Q: What does PBEsol (partly with r2SCAN force constants) + T-matrix give for the Al_i defect in GaAs (charge +1) (remark: not checked against measurements; the defect's scattering is probably a little low; a weak resonance can come from the cell's size)?
A: The resonant frequency of phonon–defect scattering is 3.6 THz.

Q: What does PBEsol (partly with r2SCAN force constants) + T-matrix give for the Cu_i defect in AlAs (charge +1) (remark: not checked against measurements; the defect's scattering is probably a little low; a weak resonance can come from the cell's size)?
A: The resonant frequency of phonon–defect scattering is 1.6 THz.

Q: What does PBEsol (partly with r2SCAN force constants) + T-matrix give for the As_Si defect in 4H-SiC (4H polytype, quasi-cubic (k) Si site, charge +1) (remark: not checked against measurements; the defect's scattering is probably a little low; a weak resonance can come from the cell's size)?
A: The resonant frequency of phonon–defect scattering is 6.3 THz.

Task: estimate the PBEsol (partly with r2SCAN force constants) + T-matrix result for the Ge_In defect in InAs (charge +1) (remark: not checked against measurements; the defect's scattering is probably a little low; a weak resonance can come from the cell's size; the host's gap nearly or wholly closes in this functional).
Answer: resonant frequency of phonon–defect scattering 2.2 THz

Q: What does HSE06 (partly with r2SCAN force constants) + T-matrix give for Cd on Al's site in α-Al2O3 in R-3c (charge -1) (remark: not checked against measurements; the defect's scattering is probably a little low; a weak resonance can come from the cell's size)?
A: The resonant frequency of phonon–defect scattering is 3.4 THz.

Q: What does HSE06 (partly with r2SCAN force constants) + T-matrix give for the Br_O defect in MgO (charge +1) (remark: not checked against measurements; the defect's scattering is probably a little low; a weak resonance can come from the cell's size)?
A: The resonant frequency of phonon–defect scattering is 5.1 THz.

Task: estimate the HSE06 (partly with r2SCAN force constants) + T-matrix result for Sn on B's site in BN in F-43m (charge +1) (remark: not checked against measurements; the defect's scattering is probably a little low; a weak resonance can come from the cell's size; from a small supercell, whose images affect the defect strongly).
Answer: resonant frequency of phonon–defect scattering 5.4 THz

Task: estimate the PBEsol (partly with r2SCAN force constants) + T-matrix result for P on O's site in wurtzite BeO in P63mc (neutral, 1 unpaired electron) (remark: not checked against measurements; leaves out scattering by the defect's spin or reorientation; the change in the bonds probably reaches beyond the atoms calculated; from a small supercell, whose images affect the defect strongly; rough, as an atom is too loosely held to be harmonic).
Answer: resonant frequency of phonon–defect scattering 0.87 THz

Q: What does PBEsol (partly with r2SCAN force constants) + T-matrix give for the Ni_Al defect in AlN (neutral, 3 unpaired electrons) (remark: not checked against measurements; leaves out scattering by the defect's spin or reorientation)?
A: The resonant frequency of phonon–defect scattering is 5.0 THz.

Task: estimate the HSE06 (partly with r2SCAN force constants) + T-matrix result for Au on Ga's site in ZnInGaO4 in R3m (ordered model, neutral) (remark: not checked against measurements; the real, disordered material conducts heat much less well).
Answer: resonant frequency of phonon–defect scattering 1.7 THz

Q: What does HSE06 (partly with r2SCAN force constants) + T-matrix give for the Si_i defect in Ge (charge +2) (remark: not checked against measurements; from a small supercell, whose images affect the defect strongly)?
A: The resonant frequency of phonon–defect scattering is 3.8 THz.

Task: estimate the PBEsol (partly with r2SCAN force constants) + T-matrix result for the Bi_P defect in InP (neutral) (remark: not checked against measurements).
Answer: resonant frequency of phonon–defect scattering 1.1 THz